Simulation summary

r2SCAN+rVV10 predicts that the (010) surface of RhTe₇Se₃₂ (space group P1, No. 1) (remark: perhaps lowered by a distortion) has a γ_surf of 0.22 J/m². r2SCAN gives the (211) surface of Nb3Ge2 (space group P4/mbm) a meta-GGA (r2SCAN) adsorption energy for *O of -2.475 eV. HSE06 gives Na₂ZrGe₂O₇ (space group P-1, No. 2) a calculated lowest direct bandgap of 5.68 eV. r2SCAN gives Pd₇In (space group I4/mmm, No. 139) a ρ_calc of 11.57 g/cm³, a decomposition energy ΔE_d (compound minus competing phases) of 9 meV/atom, a cohesion energy of 4.14 eV atom⁻¹ and a DOS(E_F) of 1.21 per eV per atom. r2SCAN predicts that AgSb2As (space group P4mm) has a volume of 24.3 Å³/atom. r2SCAN predicts that Gd₂Si₄CN₆ (space group P2₁/c, No. 14) has a volume of 11.8 Å³/atom. r2SCAN gives Zr₂₂InSb (space group P-6m2, No. 187) (treated as non-magnetic) a volume of 23.1 Å³/atom. r2SCAN+U gives CuV2O6 (space group P-1) a ρ_calc of 3.93 g/cm³ and a decomposition energy ΔE_d (compound minus competing phases) of -6 meV/atom.